the gas-phase dissociation BCl3(AsH3) → BCl3 + AsH3 by B2GP-PLYP-D3(BJ)//ωB97X-D3(BJ) (remark: not checked against measurements) → 0 K bond dissociation energy 0.01 eV
hexagonal lanthana, H at an interstitial site, ground-state structure at each charge state q by HSE06 (remark: not checked against measurements) → lowest principal value of the elastic dipole tensor for q = +1, EF = E_VBM (positive = expansive) 1.7 eV, median eigenvalue of Pij for q = +1 and EF = Ev (positive = lattice expansion) 4.7 eV, maximum eigenvalue of the elastic dipole tensor Pij for q = +1 and EF = E_VBM (positive = expansive) 8.5 eV
ZnInGaO4 (indium gallium zinc oxide) (R3m), substitutional Al impurity at the Zn site, ordered host, defect in charge state +1 by r²SCAN → smallest eigenvalue of the on-site force-constant matrix of Al 19.1 eV/Å², on-site force constant of Al along the intermediate principal axis 24.1 eV/Å², on-site force constant of Al along the stiffest direction 24.1 eV/Å²
hydroxylated α-Al2O3(0001) (15.3 bridging OH per nm²) with adsorbed SF4, non-dissociative adsorption, θ = 0.73 nm⁻² by RPBE-D3//r²SCAN+rVV10 (remark: not checked against measurements) → adsorption energy E_ads (negative = exothermic) -0.71 eV
wurtzite gallium nitride, H at an interstitial site, charge 0, spin 1/2, about C3v symmetry, nucleus: N with 4 Ga at 1.94 to 1.98 Å and 1 H at 2.14 Å, 2.14 Å from the atom with the most spin, mean of 3 alike by PBEsol on HSE06 geometries (remark: this charge is never the stable one) → a_iso(¹⁴N) 18.3 MHz, ¹⁴N dipolar HFCC A_dip (A∥ = A_iso + 2A_dip) 3.10 MHz, ¹⁴N nuclear quadrupole coupling constant 0.21 MHz, Voronoi spin population of the atom 0.062 electrons
the reaction Al(CH3)3* → Al(CH3)2* + CH3* on Al-terminated Al3Ta(110) by harmonic transition-state theory on RPBE//rev-vdW-DF2 (remark: the saddle is mainly another motion than the bond's breaking) → log10 of the forward rate coefficient in s⁻¹ at 200 °C 9.8, log10 of the forward rate coefficient in s⁻¹ at 300 °C 10.3, log10 of the forward rate coefficient in s⁻¹ at 400 °C 10.7, log10 of the reverse rate coefficient in s⁻¹ per surface site at 300 °C, for unit coverages of the reacting species 8.8, log10 of the fraction of gas-phase collisions with the surface that lead to reaction at 300 °C -6.2
methylated amorphous SiO2 with 2.8 Si-CH3/nm² and 1.4 OH/nm² (model of SiOCH), reaction O-H* + HfCpCl3 → O-Hf(C5H5)Cl2* + HCl (HfCpCl3 = trichloro(cyclopentadienyl)hafnium), supercell area of 1.45 nm² by optB88-vdW//r²SCAN+rVV10 (remark: not checked against measurements; one patch of a glass that a learned potential made; the slab may have a lower form) → adsorbed-product state energy with respect to the isolated reactants -0.80 eV, reaction energy including product desorption, relative to the separated reactants -0.41 eV, ΔE_des (gaseous product) 0.39 eV
the aqueous oxidation of the Ge-Si bond of Ge(OH)3-SiH3 (a cluster model of SiGe) by peracetic acid, 3 further explicit waters, etchant at 1 mol/L, multistep oxidation by PBE0-D3(BJ)/SMD//B3LYP-D4 (remark: this method missed its lab check) → Gibbs energy of the fourth transition state relative to the separated reactants (Ge-O forms, O-O breaks and H transfer, 25 °C) 36.9 kJ/mol, Gibbs free energy of the product complex relative to the separated reactants at 25 °C -415.8 kJ mol⁻¹
gaseous MnO2F, name: fluorodioxomanganese by CCSD(T)//ωB97X-D3(BJ) (remark: not checked against measurements; a large triples correction; a ground state's spin is unsure; spin-contaminated) → IP_ad (cation rearranges during geometry optimization) 10.50 eV, EA (vertical) 2.50 eV, AEA 3.03 eV
AlN(0001) with a mixed 3:1 NH2:NH3 termination, one group on every top Al atom, reaction N-H* + HfCpCl3 → N-HfCl3* + CpH (HfCpCl3 = trichloro(cyclopentadienyl)hafnium), supercell area of 1.00 nm² by optB88-vdW//r²SCAN+rVV10 (remark: not checked against measurements; the polar slab has an unscreened field) → adsorbed-product state energy with respect to the isolated reactants -1.19 eV, reaction energy including product desorption, relative to the separated reactants -0.74 eV, ΔE_des (gaseous product) 0.44 eV
the aqueous oxidation of the Si-Si bond of Si(OSiH3)2(SiH3)-SiH3 (a cluster model of silicon under its native oxide) by HO2⁻, 3 further explicit waters, etchant at 1 mol/L, multistep oxidation by r²SCAN-D4/SMD//B3LYP-D4 (remark: this method missed its lab check) → Gibbs energy change ΔG for forming the prereaction complex from the separated reactants at 25 °C 18.2 kJ mol⁻¹, free energy of the adduct intermediate relative to the isolated reactants at 25 °C -10.3 kJ mol⁻¹, Gibbs energy at 25 °C of the 2nd TS (forming bond Si–O, breaking bonds Si–Si and O–O) minus that of the separated reactants -18.8 kJ mol⁻¹, Gibbs free energy of the product complex relative to the separated reactants at 25 °C -548.9 kJ mol⁻¹
B-Ta2O5 (C2/c), C on Ta's site by r²SCAN (remark: this charge state isn't settled) → net atomic charge of C from Bader analysis, defect charge state +3 2.37 e, net atomic charge of C from Bader analysis, defect charge state +2 2.37 e, net atomic charge of C from Bader analysis, defect charge state -1 2.38 e
reactant complex of the gas-phase reaction Si(CH3)3(NHSi(CH3)3) + SiH3OH → Si(CH3)3(OSiH3) + Si(CH3)3(NH2), singlet; second reactant: a molecular model of a lone silanol, in its smallest model; surface modeled: silica by PBE0-D3(BJ)//ωB97X-D3(BJ) (remark: not checked against measurements) → H(298 K) − ΣH(free reactants, 298 K) -33.5 kJ mol⁻¹
am-In2O3, In atom (neighbours O at 2.08, 2.17, 2.24, 2.30 and 2.62 Å; H at 1.81 Å; nearest metal In at 3.21 Å; 1.81 Å from the defect) at an O vacancy holding one H (charge +1; as H on metal; the missing O was bonded to 4 In; nearest metals In at 2.0 Å, In at 2.5 Å, In at 2.6 Å, In at 3.0 Å and In at 3.7 Å) by HSE06 on r²SCAN geometries (remark: such values missed their lab check, which had only other elements; a learned potential made the glass) → QCC C_Q for In-115 285 MHz, quadrupolar asymmetry 0.66
the gas-phase dissociative electron attachment e⁻ + (SiMeCl2)2 → CH3SiCl2SiCl2CH2⁻ + H, parent molecule: 1,1,2,2-tetrachloro-1,2-dimethyldisilane by PBE0-D3(BJ)//ωB97X-D3(BJ) (remark: not checked against measurements) → thermochemical onset at 0 K 2.03 eV
Au (single atom) / free-standing pristine 1L GaS by HSE06+rVV10 on r²SCAN+rVV10 geometries (remark: not checked against measurements; a trap on the path costs more to leave) → cross-layer diffusion barrier starting at the landing site 0.97 eV
isolated slab with 6 metal-atom layers built from bulk P21/c ZrO2 in the (001) orientation, adsorbate density 2 H2O/27 Å² on each face by r²SCAN+rVV10 (remark: not checked against measurements) → relative energy ΔE taking the bulk m-phase (P21/c) and isolated H2O at 0 K as zero -14.5 meV per cation
one Mo adatom on Mo(110) with substitutional Pt at x = 0.25 in the first atomic layer by transition-state theory on r²SCAN+rVV10 (remark: not checked against measurements; the added element's arrangement is assumed) → Γ_hop per path in the easiest direction at 25 °C 8.1e-05 s⁻¹, Γ_hop per path in the easiest direction at 100 °C 0.17 s⁻¹, Γ_hop per path in the easiest direction at 250 °C 990 s⁻¹, Γ_hop per path in the easiest direction at 400 °C 120000 s⁻¹
the aqueous cleavage of the Si-N bond of Si(NH2)3-NH2 (a cluster model of silicon nitride) by NH2O⁻, 3 further explicit waters, etchant at 1 mol/L, associative path by DLPNO-CCSD(T)/CBS//B3LYP-D4 plus ωB97M-V/SMD solvation (remark: this method missed its lab check; ωB97M-V's Si-N barriers are far below those from measured etch rates) → activation free energy at 25 °C (largest rise from the reactants or any earlier minimum) 55.5 kJ mol⁻¹, log10(k_Eyring/s⁻¹) per bond at 25 °C with 1 mol/L etchant 3.1
the reaction SiHI* → SiI* + H* on Si/Ti-terminated C54-TiSi2(131) (axes a < b < c) by harmonic transition-state theory on RPBE//rev-vdW-DF2 → log10 of the forward rate coefficient in s⁻¹ at 200 °C 5.3, log10 of the forward rate coefficient in s⁻¹ at 300 °C 6.7, log10 of the forward rate coefficient in s⁻¹ at 400 °C 7.8
PtSi(001)-Si (MnP prototype), flat clean surface, terminated with the top layer 0.98 Å above the next ((Si)) layer, (1×1) surface cell by r²SCAN (remark: not checked against measurements) → fraction of electrons reflected into a different band 0.11
Al(CH3)Cl2(ads) → AlCl2(ads) + CH3(ads) on Al-terminated theta-CuAl2(001) by rev-vdW-DF2 (remark: this method puts whole depositions too far uphill) → reaction energy at infinite separation of the adsorbed species 0.22 eV
P21/c monoclinic phase of HfO2 with Mg dopants at 3.12% of cation sites and charge-neutralizing O vacancies at 1.56% of sites, Hf31MgO63 SQS supercell, one configuration, matched to the polar phase's (001) plane at +1% biaxial strain, own lowest-energy orientation by HSE06 on r²SCAN+rVV10 geometries (remark: not checked against measurements) → energy difference from the polar Pca2_1 film, E − E_film(Pca2_1) -61.2 meV per formula unit
the reaction CH3N(CH2)CH2CH2N(CH3)CH3* → CH3N(CH2)CH2CHN(CH3)CH3* + H* on Co/Si-terminated CoSi(100) by optB88-vdW//rev-vdW-DF2 (remark: not checked against measurements) → reaction energy at infinite separation of the adsorbed species 0.22 eV
Al3Nb (niobium trialuminide) (I4/mmm), TiAl3-type (D0_22), 0.2 at.% Al-rich by PBEsol + transition-state theory with r²SCAN vibrations (remark: the same calculation in r2SCAN missed its lab check on diffusion in compounds; leaves out a mechanism that could be faster; a lower path may exist) → activation energy for net-transport (non-tracer) diffusion of Al in the basal plane at 300 °C 3.46 eV, base-10 logarithm of the in-plane (basal) diffusion coefficient of Al for net transport rather than tracer motion, in cm²/s, at 100 °C -46.7, base-10 logarithm of the in-plane (basal) diffusion coefficient of Al for net transport rather than tracer motion, in cm²/s, at 300 °C -30.4, base-10 logarithm of the in-plane (basal) diffusion coefficient of Al for net transport rather than tracer motion, in cm²/s, at 400 °C -25.8
Al_Ru in a-Ru50Zr50, avg. over sites by RPBE on r²SCAN geometries (remark: the same calculation in r2SCAN missed its lab check; a learned potential made the glass; some hops differ from the host atom's; sites were chosen for an easy hop of the host's atom) → Q − Q_self for the vacancy hop, with Ru as the self-diffusing atom (barrier difference less binding) 0.46 eV
the gas-phase reaction AlH2(CH3CH(CH3)O) → AlH2 + CH3CH(CH3)O by a collision-limit estimate on r²SCAN-D4//PBE0-D3(BJ) with Lindemann falloff (remark: not checked against measurements) → log10 of the upper limit to the rate constant in s⁻¹ at 300 °C in 100 Pa of N2 -23.3
[CrOF4(H2O)] in water, distorted octahedral coordination, spin singlet by B3LYP-D4/C-PCM with no outer waters → d(O–H) of the most positively charged hydrogen 0.972 Å, zero-point vibrational energy (ZPVE) 99.4 kJ mol⁻¹, number of atoms coordinated to Cr 6
TaSi2 (P6222), Au migration by the vacancy mechanism, on Si's site, paired with a vacancy of Si by optB86b-vdW on r²SCAN geometries (remark: not checked against measurements; activation energies built on it missed their lab check) → migration energy in the (001) plane 0.86 eV, upper-bound activation energy for migration in three dimensions 0.88 eV, highest transition-state energy among the impurity hops, referenced to the ground-state impurity–vacancy complex 0.74 eV
Gd-substituted wurtzite GaN (33.3% cation-site substitution), (0001) film, -2% biaxial strain, one Ga32Gd16N48 SQS by r²SCAN+rVV10 → average Born effective charge of Ga perpendicular to the c axis 2.70 e, average Born effective charge of Ga along the c axis 2.81 e, average Born effective charge of Gd perpendicular to the c axis 3.26 e, average Born effective charge of Gd along the c axis 3.40 e, average Born effective charge of N perpendicular to the c axis -2.89 e, average Born effective charge of N along the c axis -3.01 e
amorphous Si3N4 with 4.3 NH2 and 4.3 NH per nm², carrying the product of N-H* + Mo(NtBu)2(NMe2)2 → N-Mo(NtBu)2(NMe2)* + HNMe2, reaction Mo(NtBu)2(NMe2)* + H2 → MoH(NtBu)2* + HNMe2, supercell area of 2.33 nm² by r²SCAN+rVV10 (remark: not checked against measurements; its edge-sharing tetrahedra may be unusually reactive; one patch of a glass that a learned potential made; the adsorbed and transition states count from slightly different forms of the surface; the reference surface relaxed to a lower form; the slab has a lower form) → transition-state energy relative to the adsorbed state 1.33 eV
Si(111) with a single hydrogen atom chemisorbed on each first-layer silicon atom, etch step (*Si)3Si• + BCl3(g) → (*Si)3SiCl + BCl2(g) (the dangling bond taking Cl from BCl3), in-plane cell area of 1.15 nm² by HSE06-D3(BJ)//r²SCAN+rVV10 (remark: its k-points omit Γ, so the gap may be too wide) → computed gap between the highest occupied and lowest unoccupied levels of the thin slab before reaction, including surface states 1.50 eV, highest occupied level of the slab relative to the vacuum level before reaction -5.30 eV, lowest unoccupied level of the slab relative to the vacuum level before reaction -3.79 eV, computed HOMO–LUMO gap of the thin slab at the transition state, including surface states 1.29 eV, computed thin-slab band gap including surface states after the reaction step and removal of any gaseous product 1.85 eV, highest occupied orbital energy ε_HOMO of the slab relative to E_vac (post-step, any volatile product removed) -5.49 eV